DFT results

| crystal | space group | case | functional | result |
|---|---|---|---|---|
| Ba2F6Fe | I4/mmm, No. 139 | NM calculation | vdW-DF-cx | density of states within about 0.4 eV of the Fermi energy 0.720 states/eV per atom |
| Cr4Se8Zr | P-3m1, No. 164 | ε_biax = +1.5% in the (0001) plane | PBEsol | density of states within about 0.4 eV of the Fermi energy 0.416 states/eV per atom; spin polarization around the Fermi energy 55.99 %; largest on-site spin moment 2.780 Bohr magnetons; strain energy per atom 3.094 meV/atom; average in-plane stress (σ_xx + σ_yy)/2 (tensile > 0) 1.785 GPa |
| AgCuNi8Sn2 | P3m1, No. 156 | - | mBEEF | density of states within about 0.4 eV of the Fermi energy 0.999 states/eV per atom |
| S5TaW | C2/c, No. 15 | under 1.5 GPa pressure | mBEEF | density of states within about 0.4 eV of the Fermi energy 0.490 states/eV per atom |